Calculated properties

Crystal & System & Functional & Remark & Result \\
\hline
Ru(CO)5* → Ru(CO)4* + CO* on Ru(0001) precovered with 10.1 O atoms/nm² & surface cell area 1.59 nm² & harmonic transition-state theory on rev-vdW-DF2 & this method missed its lab check on clean surfaces' barriers; an adsorbed state may be short-lived; may be too fast, as any rise to the separated fragments isn't counted & log10 of the forward rate constant in s⁻¹ (200 °C) 12.9; log10 of the forward rate constant in s⁻¹ (300 °C) 12.9; log10 of the forward rate constant in s⁻¹ (400 °C) 12.8 \\
reaction Ir(CH2CHCHCH2)(Cp)* → Ir(CH2CHCCH2)(Cp)* + H* on Ir(211) precovered with 5.5 H per nm² & surface cell area 1.82 nm² & harmonic transition-state theory on r²SCAN+rVV10//rev-vdW-DF2 & the same calculation in rev-vdW-DF2 missed its lab check on clean surfaces' barriers; may be too fast, as any rise to the separated fragments isn't counted & log10 of the forward rate constant in s⁻¹ (200 °C) 5.7; log10 of the forward rate constant in s⁻¹ (300 °C) 7.0; log10 of the forward rate constant in s⁻¹ (400 °C) 7.9; log10 of the reaction probability per collision from the gas (300 °C, if the layer doesn't block it) 0.0 \\
reaction Rh(C2H4)2(acac)* → Rh(C2H4)(acac)* + C2H4* on Rh(211) precovered with 11.2 H per nm² & 1.78 nm² cell, acac: acetylacetonate & harmonic transition-state theory on optB88-vdW//rev-vdW-DF2 & the same calculation in rev-vdW-DF2 missed its lab check on clean surfaces' barriers; DFT didn't follow the whole path; may be too fast, as any rise to the separated fragments isn't counted & log10 of the forward rate constant in s⁻¹ (200 °C) 11.1; log10 of the forward rate constant in s⁻¹ (300 °C) 11.4; log10 of the forward rate constant in s⁻¹ (400 °C) 11.7; log10 of the reaction probability per collision from the gas (300 °C, if the layer doesn't block it) 0.0 \\
the reaction HCHO* → CH2* + O* on Mo(110) precovered with 10.7 O per nm² & 1.12 nm² cell & harmonic transition-state theory on r²SCAN+rVV10//rev-vdW-DF2 & the same calculation in rev-vdW-DF2 missed its lab check on clean surfaces' barriers; the layer has a lower arrangement that the search missed & log10 of the forward rate constant in s⁻¹ (200 °C) 3.3; log10 of the forward rate constant in s⁻¹ (300 °C) 5.1; log10 of the forward rate constant in s⁻¹ (400 °C) 6.3 \\
AlH(CH3)Cl(a) → Al(CH3)Cl(a) + H(a) on the Al-terminated (100) face of NiAl & - & harmonic transition-state theory on RPBE//rev-vdW-DF2 & - & log10 of the forward rate constant in s⁻¹ (200 °C) 9.4; log10 of the forward rate constant in s⁻¹ (300 °C) 10.1; log10 of the forward rate constant in s⁻¹ (400 °C) 10.5; log10 of the backward rate constant in s⁻¹ (300 °C, per site at unit coverages) 9.1; log10 of the reaction probability per collision from the gas (300 °C) 0.0 \\
reaction ZrCp2* → Zr(cyclo[CCHCHCHCH])(Cp)* + H* on Al-terminated D023-ZrAl3(110) & - & harmonic transition-state theory on RPBE//rev-vdW-DF2 & - & log10 of the forward rate constant in s⁻¹ (200 °C) 3.5; log10 of the forward rate constant in s⁻¹ (300 °C) 5.0; log10 of the forward rate constant in s⁻¹ (400 °C) 6.1 \\
CH2CHCHC* → CHCHCHC* + H* step on the (101) face of Al/Cu-terminated θ-CuAl2 & - & harmonic transition-state theory on rev-vdW-DF2 & this method missed its lab check on barriers; the surface itself rearranges & log10 of the forward rate constant in s⁻¹ (200 °C) 3.6; log10 of the forward rate constant in s⁻¹ (300 °C) 5.3; log10 of the forward rate constant in s⁻¹ (400 °C) 6.6 \\